Simulation summary

α-cristobalite SiO2(101) with 4.9 single silanols per nm², etch step (*O)SnF3 + HF(g) + H2O(g) → *OH + H2O(g) + SnF4(g) (HF breaking the last Sn-O back bond, with H2O as the proton's relay; once the site has reacted with 2 HF; Sn in place of the reacting Si atom; the site also has a dative bond to *OH), 1.63 nm² cell
functional: rev-vdW-DF2//r2SCAN+rVV10
remark: r2SCAN+rVV10 missed its lab check on barriers; a barrierless path may exist; a higher saddle may lie on the way; the saddle covers only a later part of the step
E(TS) − E(separated reactants): -0.56 eV